Simulation summary

Q: What does r²SCAN+rVV10 give for Pt2Si(112) on InGaSb2(100) [zincblende (110)]?
A: The shortest interfacial contact distance is 2.61 Å and the dipole potential step across the interface is 1.26 eV.

Q: What does r²SCAN+rVV10 give for YGe(001) on SrBi2Ta2O9(100)?
A: The shortest interfacial contact distance is 2.08 Å and the dipole potential step across the interface is -2.24 eV.

Q: What does r²SCAN+rVV10 give for PrNbO4(110) on Si(111), lattice match 3?
A: The shortest interfacial contact distance is 1.68 Å.

Q: What does r²SCAN+rVV10 give for P-3m1 Co2AlSi2(0001) on Fd-3m C(111)?
A: The shortest interfacial contact distance is 1.93 Å.

Q: What does r²SCAN+rVV10 give for Zr5Si3(10-10) on HgCdTe2(100) [zincblende (110)]?
A: The shortest interfacial contact distance is 2.88 Å and the dipole potential step across the interface is -0.893 eV.

Q: What does r²SCAN+rVV10 give for tetragonal BaTiO3(100) on SrSe(100)?
A: The shortest interfacial contact distance is 2.52 Å.

Q: What does r²SCAN+rVV10 give for Cu(110) on BiAlO3(11-20)?
A: The shortest interfacial contact distance is 1.91 Å.

Q: What does r²SCAN+rVV10 give for NbPd3(001) on LiZnP(110)?
A: The shortest interfacial contact distance is 2.45 Å and the dipole potential step across the interface is 1.43 eV.

Q: What does r²SCAN+rVV10 give for AuSn4(110) on NaN3(01-12)?
A: The shortest interfacial contact distance is 2.84 Å and the dipole potential step across the interface is 0.422 eV.

Q: What does r²SCAN+rVV10 give for NiMnSb(111) on Er2O2Se(0001)?
A: The shortest interfacial contact distance is 2.10 Å and the dipole potential step across the interface is 0.341 eV.

Q: What does r²SCAN+rVV10 give for Fm-3m Au(111) on Cmce BaB2Se6(001)?
A: The shortest interfacial contact distance is 2.66 Å and the dipole potential step across the interface is 0.670 eV.

Q: What does r²SCAN+rVV10 give for TaAs2(100) on BaPdS2(110)?
A: The shortest interfacial contact distance is 2.34 Å and the dipole potential step across the interface is 2.09 eV.

Task: estimate the r²SCAN+rVV10 result for TaN(10-11) (P-6m2) on BaSe3(100), lattice match 3.
Answer: shortest interfacial contact distance 2.42 Å and dipole potential step across the interface -0.698 eV

Task: estimate the r²SCAN+rVV10 result for ScGe2(010) on SrS(100).
Answer: shortest interfacial contact distance 2.42 Å and dipole potential step across the interface 1.81 eV

Q: What does r²SCAN+rVV10 give for ZrSi2(010) on InSe(0001) (P63/mmc)?
A: The shortest interfacial contact distance is 2.71 Å and the dipole potential step across the interface is -0.238 eV.

Task: estimate the r²SCAN+rVV10 result for TiTe2(0001) on Mg2Ge(111).
Answer: shortest interfacial contact distance 2.93 Å and dipole potential step across the interface 1.76 eV

Task: estimate the r²SCAN+rVV10 result for TiAlN2(001) [rock salt (100)] on Sr2NI(0001).
Answer: shortest interfacial contact distance 3.02 Å and dipole potential step across the interface -2.05 eV

Task: estimate the r²SCAN+rVV10 result for Mo2GaC(0001) on SiS2(100), lattice match 2.
Answer: shortest interfacial contact distance 2.35 Å and dipole potential step across the interface -0.727 eV

Q: What does r²SCAN+rVV10 give for Fm-3m ScSe(100) on Pa-3 SrN2O6(100)?
A: The shortest interfacial contact distance is 1.75 Å and the dipole potential step across the interface is -1.54 eV.

Task: estimate the r²SCAN+rVV10 result for Pt(100) on SiC(100) (F-43m).
Answer: shortest interfacial contact distance 1.98 Å and dipole potential step across the interface -0.731 eV

Task: estimate the r²SCAN+rVV10 result for TaSe3(10-1) on Ge4As2Te7(0001).
Answer: shortest interfacial contact distance 3.49 Å and dipole potential step across the interface 0.568 eV

Task: estimate the r²SCAN+rVV10 result for Nd2O3(01-11) on trigonal SiO2(10-10).
Answer: shortest interfacial contact distance 1.58 Å

Task: estimate the r²SCAN+rVV10 result for Cu2SnTe3(010) on InGaZnO4(11-20).
Answer: shortest interfacial contact distance 1.97 Å and dipole potential step across the interface -0.133 eV

Q: What does r²SCAN+rVV10 give for P21/m HfTe3(001) on Pnma NdBO3(011)?
A: The shortest interfacial contact distance is 3.27 Å and the dipole potential step across the interface is 0.225 eV.